We ran rev-vdW-DF2 on TaWMoP3 (P-6m2) and found that its average DOS within approximately ±0.4 eV of the Fermi level is 0.429 states/eV per atom. We ran r²SCAN on the (100) face of SrPd₂Au₄ (I4/mmm) (3.5 Å film) and found that its nearest-neighbor distance averaged over all atoms is 2.808 Å, its slab thickness d between the centres of the outermost atoms is 2.747 Å and its minimum interatomic distance is 2.679 Å. We ran GGA-PBEsol on the point defect W_Mo in VMo₂S₄ (P-1) (1 in 8) and found that its unit-cell edge length a is 3.154 Å, its b is 5.948 Å, its c-axis lattice parameter is 6.504 Å, its doped-site bond distance d_avg, averaged over the 6 nearest neighbours is 2.454 Å and its volume change per atom is 0.456 %. We ran optB88-vdW on the neutral point defect Taᵢ in Y₃Zr₃TaN₈ (R-3m) (60-atom cell) and found that its average DOS within approximately ±0.4 eV of the Fermi level is 0.207 states/eV per atom.